Computed values

Calculations on the recoil ejection of AlF from the surface of fluorinated α-Al2O3(0001), with 15.3 bridging F per nm² (kick along the outward normal to the group AlF as a whole with ligands that it shared with its neighbours, which has 3 Al-O, 2 Al-F and 1 F-Al bonds to the surface and whose Al lies 0.84 Å below the highest atom, 1.37 nm² cell at 0 K) with r2SCAN molecular dynamics (remark: not checked against measurements) yield an outward E_kin of AlF3 after escape (estimate for 12.36 eV recoil) of 3.50 eV and an outward E_kin of AlF3 after escape (estimate for 19.74 eV recoil) of 7.72 eV.